Computed values

Q: What does r2SCAN give for ordered Hf0.5Zr0.5Nb2 (F-43m, No. 216)?
A: The free-carrier plasma energy without interband screening is 4.48 eV, the lowest plasmon energy is 12.42 eV, the αs (opaque sample) is 35 %, the visible transmittance T_vis at a film thickness of 10 nm is 12 % and the avg. Im ε_inter for λ from 800 to 2500 nm is 41.